Calculated properties

* C24H16F4I2N2 (P-1), uniaxial [010] strain of +2.4%: MS-PBEl (remark: doubtful) direction-averaged hole mass mh (harmonic mean) 3.091 m_e
* Pb2ZnSSe2 (Cmc21): AM05 direction-averaged hole mass mh (harmonic mean) 0.438 m_e
* NaCaHfNbO6 (F-43m): PBEsol (remark: doubtful) direction-averaged hole mass mh (harmonic mean) 1.447 m_e
* Bi2Te2ICl (P3m1): LDA direction-averaged hole mass mh (harmonic mean) 1.125 m_e
* C7H3ClN2O2 (P-1), at 1.5 GPa: r²SCAN+D3(BJ) (remark: doubtful) direction-averaged hole mass mh (harmonic mean) 3.832 m_e
* chalcopyrite CuBSe2: PBEsol direction-averaged hole mass mh (harmonic mean) 0.338 m_e
* C6H4N2O (P21/c), at 0.5 GPa: rVV10 (remark: doubtful) direction-averaged hole mass mh (harmonic mean) 4.583 m_e
* Cs4CdSc2Cl12 (R-3m): PBEsol (remark: doubtful) direction-averaged hole mass mh (harmonic mean) 1.700 m_e
* CoIn2TiO6 (R3): PBEsol (remark: doubtful: the gap is so narrow that the bands may be inverted) direction-averaged hole mass mh (harmonic mean) 4.529 m_e
* MgZn5STe3Se2 (Pm): LDA direction-averaged hole mass mh (harmonic mean) 0.226 m_e
* LaAgSeSO8 (P3m1): r2SCAN (remark: doubtful) direction-averaged hole mass mh (harmonic mean) 4.968 m_e
* NaBiSTe (R3m): optPBE-vdW (remark: doubtful) direction-averaged hole mass mh (harmonic mean) 0.709 m_e
* RbLiPtF6 (P-31c): AM05 (remark: doubtful) direction-averaged hole mass mh (harmonic mean) 7.382 m_e
* SrTiIrAl (F-43m): mBJ+SOC direction-averaged hole mass mh (harmonic mean) 0.479 m_e
* C10Br8N2 (P21/c): r²SCAN+D3(BJ) direction-averaged hole mass mh (harmonic mean) 3.640 m_e
* MgCdZn2O4 (R3m): r2SCAN direction-averaged hole mass mh (harmonic mean) 0.711 m_e